According to r2SCAN+rVV10, tetragonal InPS$_4$ (I-4) has a calculated density of 3.16 g/cm^3 and a cohesive energy of 3.57 eV per atom. Measurements on it find a density of 3.16 g/cm³ (tetragonal). According to DFT-r2SCAN, orthorhombic CuAgSn (Pnma) has a calculated density of 8.68 g/cm^3, a cohesive energy of 3.28 eV per atom and a D(E$_F$) of 0.287 per eV per atom.